First-principles data

MgMn2Au2Sn (space group Imm2); SevenNet-0 (machine-learned potential) (remark: not the ground state); volume per atom: 19.1 Å³ per atom
NaSbTe2 (space group R-3m); DFT-r2SCAN; volume per atom: 31.8 Å³ per atom
CdMgSe2 (space group P4/mmm); DFT-r2SCAN; volume per atom: 21.9 Å³ per atom
OSe2 (space group C2); r2SCAN+D3(BJ) (remark: doubtful: it relaxed to a cell whose proportions differ from the given one's by over 8%); volume per atom: 20.1 Å³ per atom